Simulation summary

According to r2SCAN+SOC, PbCdOCl₂ [P2₁/c] has a r2SCAN gap with SOC of 3.60 eV. At the r2SCAN+SOC level, CsLiTl2Cl8 [R32] shows a r2SCAN gap with SOC of 2.60 eV. According to r2SCAN+SOC, Tl2SrZnF6 [C2/m] has a r2SCAN gap with SOC of 4.32 eV. As measured, Si (cubic, Fd-3m) has a band gap of 1.11 eV. At the r2SCAN+SOC level, type-II clathrate Si shows a r2SCAN gap with SOC of 1.49 eV. According to r2SCAN+SOC, TaFeRuGa [F-43m] has a r2SCAN gap with SOC of 0.23 eV. At the r2SCAN+SOC level, K₂LaAcO₄ [P2/m] shows a r2SCAN gap with SOC of 3.70 eV. According to r2SCAN+SOC, CsAcMo₂O₈ [P3̄m1] has a r2SCAN gap with SOC of 4.70 eV. At the r2SCAN+SOC level, W(PO4)2 [P-3m1] shows a r2SCAN gap with SOC of 2.06 eV.